Computed values

amorphous SiO2 slab bearing 4.1 OH per square nanometer of surface, band of the antisymmetric Si-O stretch of O bonded to two Si (one mode per cell) at the reacting site before the step O-H* + O-SiH3* → (O)2SiH2* + H2 (earlier: SiH3(NiPr2) binds at O-H and loses NiPr2 as HNiPr2), computational cell 1.5 nm² in area; DFT-PBEsol (remark: not checked against measurements; one small patch, and a learned potential made the glass; rough, from few k-points); IR intensity per cell summed over both in-plane directions 280 km/mol
clean Si(001)-2×1, band of the symmetric Si-Cl stretch of Cl bonded to Si (mixed with the Ge-Si stretch of Si bonded to three Cl and Ge; the higher in wavenumber of 2 such; one mode per cell) at the reacting site after the step SiHCl3(g) → SiCl3* + H* (at the two atoms of one dimer (bare Si and bare Ge)), 2.4 nm² cell; DFT-PBEsol (remark: not checked against measurements; the product may have lower forms); surface-normal component of the infrared intensity per cell 29 km/mol
hydroxyl-covered monoclinic HfO2(001) with 7.6 bridged OH groups per nm², band of the bend of OH bonded to two Hf and Mo (the higher in wavenumber of 2 such; one mode per cell) at the reacting site before the step O-H* + O-MoO2Cl* → (O)2MoO2* + HCl (earlier: MoO2Cl2 binds at O-H and loses Cl as HCl), computational cell 1.1 nm² in area; rev-vdW-DF2 (remark: not checked against measurements); surface-normal component of the infrared intensity per cell 27 km/mol
clean Mo(110), band of the bend of CH bonded to two C and two Mo (mixed with the C-C stretch of CH bonded to two C and Mo; the highest in wavenumber of 7 such; one mode per cell) at the reacting site before the step C5H5* → C5H4* + H* (earlier: Cp is adsorbed alone), computational cell 1.1 nm² in area; r2SCAN+rVV10 (remark: not checked against measurements); surface-normal component of the infrared intensity per cell 0.0 km/mol
otherwise H-covered Si0.5Ge0.5(001)-2×1, band of the antisymmetric deformation of GeH3 bonded to Si (4 modes per cell) at the reacting site after the step Ge2H6(g) → GeH3* + GeH3* (at the two atoms of one dimer (bare Si and bare Si)), 2.5 nm² cell; DFT-PBEsol (remark: not checked against measurements; the product may have lower forms); surface-normal component of the infrared intensity per cell 2.1 km/mol
amorphous InGaZnO4 slab bearing 6.9 OH per square nanometer of surface, band of the bend of OH bonded to Ga and In (the lower in wavenumber of 2 such; one mode per cell) at the reacting site after the step O-GaMe2* + H2O → O-GaMe(OH)* + CH4 (earlier: GaMe3 binds at O-H and loses Me as CH4), computational cell 1.2 nm² in area; DFT-PBEsol (remark: not checked against measurements; one small patch, and a learned potential made the glass; the product may have lower forms); surface-normal component of the infrared intensity per cell 2.9 km/mol
β-Si3N4(0001) with 6.0 NH2 and 6.0 NH per nm², band of the symmetric N-H stretch of weakly hydrogen-bonded NH2 bonded to Si (4 modes per cell) at the reacting site before the step Ru(chd)(CO)3 → Ru(chd)(CO)2* + CO (chd = 1,3-cyclohexadiene), 1.5 nm² cell; DFT-PBEsol (remark: not checked against measurements; rough, from few k-points); IR intensity per cell summed over both in-plane directions 970 km/mol
surface-hydroxylated α-Al2O3(0001) with bridge-bonded OH at an areal density of 15.3 nm⁻², band of the bend of OH bonded to two Al (the 2nd highest in wavenumber of 4 such; 2 modes per cell) at the reacting site after the step O-H* + MoF6 → O-MoF5* + HF, computational cell 1.4 nm² in area; DFT-PBEsol (remark: not checked against measurements; the product may have lower forms; rough, from few k-points); IR intensity per cell summed over both in-plane directions 840 km/mol
clean Ru(0001), band of the C-O stretch of CO bonded to Ru (mixed with the C-O stretch of CO bonded to W; one mode per cell) at the reacting site before the step W(CO)5* → W(CO)4* + CO* (earlier: W(CO)6 dissociates at its bond to CO), computational cell 1.0 nm² in area; r2SCAN+rVV10 (remark: not checked against measurements); surface-normal component of the infrared intensity per cell 11 km/mol
clean Ta(110), band of the bend of CH bonded to two C and Ru (the 6th highest in wavenumber of 6 such; 3 modes per cell) at the reacting site after the step RuCp2 → Ru(C5H5)* + C5H5*, computational cell 1.2 nm² in area; r2SCAN+rVV10 (remark: not checked against measurements; the product may have lower forms); surface-normal component of the infrared intensity per cell 66 km/mol
p(2×2)-O on Ir(111) at a quarter monolayer in fcc hollows, band of the C-C stretch of CH bonded to two C and Ru (mixed with the bend of CH bonded to two C and Ru; C-C stretch of CH2 bonded to two C; the 3rd highest in wavenumber of 4 such; one mode per cell) at the reacting site after the step Ru(EtCp)2 → C14H17Ru* + H* (Ru(EtCp)2 dissociates at a C-H bond of an ethyl's CH3), computational cell 1.0 nm² in area; rev-vdW-DF2 (remark: not checked against measurements; the product may have lower forms); surface-normal component of the infrared intensity per cell 0.2 km/mol